First-principles data

At the DFT (r2SCAN) level, orthorhombic Rb₂SnCl₂F₂ in #62 shows an optical dielectric constant calculated with r2SCAN of 2.64.
At the DFT (r2SCAN) level, rhombohedral TeS₂ in #166 shows an optical dielectric constant calculated with r2SCAN of 13.92.
At the DFT (r2SCAN) level, RbAu in Fm-3m shows an optical dielectric constant calculated with r2SCAN of 3.83.
According to DFT (r2SCAN), tetragonal LiBe₂GaSe₄ in #82 has an optical dielectric constant calculated with r2SCAN of 5.74.
At the DFT (r2SCAN) level, monoclinic Li₅MgZnAs₃ in #8 shows an optical dielectric constant calculated with r2SCAN of 8.01.
At the DFT (r2SCAN) level, cubic BeO in #216 shows an optical dielectric constant calculated with r2SCAN of 2.95. As measured, BeO (P63mc) has an electronic permittivity of 2.9 (square of refractive index).
At the DFT (r2SCAN) level, stishovite (SiO2) in P42/mnm shows an optical dielectric constant calculated with r2SCAN of 3.26. As measured, SiO2 (α-quartz, P3121) has an electronic permittivity of 2.4.
At the DFT (r2SCAN) level, Mg2AlNbO6 in R3 shows an optical dielectric constant calculated with r2SCAN of 3.92.
According to DFT (r2SCAN), hexagonal Sr₅P₃H in #193 has an optical dielectric constant calculated with r2SCAN of 7.30.
According to DFT (r2SCAN), triclinic MgMoO₄ in #2 has an optical dielectric constant calculated with r2SCAN of 2.55.
According to DFT (r2SCAN), rhombohedral ZrSe₂ in #166 has an optical dielectric constant calculated with r2SCAN of 9.75.
According to DFT (r2SCAN), rhombohedral TlScTe₂ in #166 has an optical dielectric constant calculated with r2SCAN of 10.98.
According to DFT (r2SCAN), tetragonal BaLa₂ZnO₅ in #140 has an optical dielectric constant calculated with r2SCAN of 4.45.
According to DFT (r2SCAN), monoclinic Ti₂TeO₆ in #5 has an optical dielectric constant calculated with r2SCAN of 6.19.
At the DFT (r2SCAN) level, monoclinic Zn₂Si₂As₃P in #5 shows an optical dielectric constant calculated with r2SCAN of 10.58.
At the DFT (r2SCAN) level, orthorhombic Li₁₀Au₃Zn₄GaAl₂As₁₀ in #21 shows an optical dielectric constant calculated with r2SCAN of 12.68.
At the DFT (r2SCAN) level, orthorhombic NdLuSc₂O₆ in #31 shows an optical dielectric constant calculated with r2SCAN of 4.46.
According to DFT (r2SCAN), zircon (ZrSiO₄) has an optical dielectric constant calculated with r2SCAN of 3.88. Experiment gives it an electronic permittivity of 3.84 (zircon, at optical frequencies, approximate).
At the DFT (r2SCAN) level, Cu2ZnI4 in I-42m shows an optical dielectric constant calculated with r2SCAN of 5.14.
At the DFT (r2SCAN) level, Rb3As9P2 in Pbcn shows an optical dielectric constant calculated with r2SCAN of 5.07.
At the DFT (r2SCAN) level, hexagonal SrWSiN₄ in #173 shows an optical dielectric constant calculated with r2SCAN of 4.96.
At the DFT (r2SCAN) level, orthorhombic In₂Al₃Sb₅ in #20 shows an optical dielectric constant calculated with r2SCAN of 11.57.
At the DFT (r2SCAN) level, tetragonal CuBS₂ in #122 shows an optical dielectric constant calculated with r2SCAN of 7.81.
According to DFT (r2SCAN), monoclinic BiScO₄ in #13 has an optical dielectric constant calculated with r2SCAN of 5.45.